DFT results

According to B3LYP-D4/C-PCM with no outer waters, the [Sn(C2H8NO)(OH)(H2O)3]²⁺ complex in water (roughly square pyramidal, singlet, ligand bound by 1 alcohol OH, protonated at amine N and coordinated alcohol O; ligand, in any protonation state: ethanolamine) has a bond length from Sn to the ligand's alcohol OH of 2.444 Å, a Sn–OH bond length of 2.092 angstrom, a shortest tin–water bond length of 2.415 angstrom and a length of the longest tin–water bond of 2.874 angstrom.